Simulation summary

HSE06@PBE predicts that tetragonal MgGe2O3 in No. 99 has a calculated band gap of 1.9 eV.
DFT-LDA gives tetragonal ordered Mg0.5Zn0.5O in No. 115 (-3% (001) biaxial strain) a lowest optical phonon at the zone centre (negative if imaginary) of 168.6 cm⁻¹, a mean electronic relative permittivity of 3.691, a long-wavelength refractive index (mean over directions) of 1.921 and a birefringence (extraordinary less ordinary index) of -0.031.
WC predicts that TaNbC in P2/m has a density of states within about 0.4 eV of the Fermi level of 0.396 states/eV per atom.
PBE+U gives MgVFeO4 in Cmcm a net moment of 0.0 μB/atom.
rSCAN gives 2H-aluminum phosphide a volume of 20 Å³/atom.
CHGNet 0.3.0 (machine-learned potential) gives ScGaZnO4 in R3m a lowest optical phonon at the zone centre (negative if imaginary) of 88.22 cm⁻¹.
HSE06 hybrid DFT predicts that monoclinic manganese zinc sulfide (MnZnS2) in No. 8 (-0.5% (001) biaxial strain) has a largest spin moment on one atom of 4.195 μB.
DFT-LDA gives trigonal gallium scandium indium nitride (Ga3Sc2InN6) in No. 156 a calculated band gap of 0.5 eV.
DFT (PBE) predicts that Fe2PtNi5 in Cmmm has a calculated band gap of 0.0 eV.
DFT (PBE) predicts that cubic ruthenium nickel silicide (RuNiSi) in No. 216 has an energy of formation of 0.1 eV/atom.
DFT (PBE) predicts that scheelite-type zirconium silicate has a calculated smallest direct gap of 4.261 eV.
PET-MAD-S 1.6+D3(BJ) (machine-learned potential) gives hexagonal Ca3SSe2 in No. 187 (ordering with P-6m2 symmetry, 25% of pairs unlike) an energy relative to the P-6m2 order with 38% unlike pairs of -8.775 meV/atom.